{"compound": "orthorhombic HgPb₂ZnSeTe₃", "space_group": "Pmm2, no. 25", "method": "PET-OMat-S (machine-learned potential)", "E_form [eV atom⁻¹]": -0.26}
{"compound": "rhombohedral Ag₃Cu₂NiSn₂", "space_group": "R3m, no. 160", "system": "under an applied pressure of 8 GPa", "method": "LDA", "volume [Å3/atom]": 14.7}
{"compound": "monoclinic Mo₄ReS₉Te", "space_group": "Cm, no. 8", "system": "(001) in-plane biaxial strain of -2.4%", "method": "HSE03", "magnetization M [Bohr magnetons per atom]": 0.05}
{"compound": "delta′-NbN", "method": "r²SCAN", "length of lattice vector a [Å]": 2.970, "c-axis lattice parameter [Å]": 5.581, "mass density [g/cm³]": 8.330, "mean nearest-neighbour (NN) spacing [Å]": 2.211, "minimum first-shell distance around Nb [Å]": 2.211, "first-shell Nb bond distance (max.) [Å]": 2.211, "experiment": "a = 2.968, c = 5.548 Å (hexagonal); NbN (cubic, Fm-3m): density = 8.47 g/cm³ (298 K)"}